Calculated properties

Within HSE06 on r²SCAN+rVV10 geometries, perovskite BaTiO3 with 4 Bi for Ba and 4 Sc for Ti in 8 formula units (one quasi-random cell, stress-free) (remark: not checked against measurements) is found to have a ΔE vs. 0.5 BaTiO₃ (perovskite) + 0.5 BiScO₃ (perovskite) of 53.2 meV per formula unit.